Calculations on the reaction Mo((CH3)3CN)2(N(CH3)2)2* → Mo((CH3)3CN)2(N(CH3)2)* + N(CH3)2* on Mo(110) precovered with 3.4 C2H5 per nm² (slab area 1.75 × 10⁻¹⁴ cm² per cell) with harmonic transition-state theory on rev-vdW-DF2 (remark: this method missed its lab check on clean surfaces' barriers; the layer rearranges into a higher form than its reference, and a lower one may exist; the barrier may be too high, as the path starts above the reactants' lowest state; may be too fast, as any rise to the separated fragments isn't counted) yield a log10 kf(200 °C) in s⁻¹ of 8.6, a log10 kf(300 °C) in s⁻¹ of 9.5 and a log10 kf(400 °C) in s⁻¹ of 10.2. With harmonic transition-state theory on optB88-vdW//rev-vdW-DF2, we obtain for CNCO(ads) → CN(ads) + CO(ads) on Ru(10-15) (remark: the same calculation in rev-vdW-DF2 missed its lab check on barriers; no saddle was found on the path) a log10 kf(200 °C) in s⁻¹ of 13.0, a log10 kf(300 °C) in s⁻¹ of 13.1, a log10 kf(400 °C) in s⁻¹ of 13.1 and a lg(k_rev/s⁻¹) at 300 °C, site-normalised, unit coverages of -0.2. Calculations on the elementary step Rh(C₂H₅)(PF₃)₂* + * → Rh(C₂H₄)(PF₃)₂* + H* on Rh(111) with harmonic transition-state theory on optB88-vdW//rev-vdW-DF2 (remark: the same calculation in rev-vdW-DF2 missed its lab check on barriers) yield a log10 kf(200 °C) in s⁻¹ of 6.3, a log10 kf(300 °C) in s⁻¹ of 7.3, a log10 kf(400 °C) in s⁻¹ of 8.1 and a lg(k_rev/s⁻¹) at 300 °C, site-normalised, unit coverages of 5.6.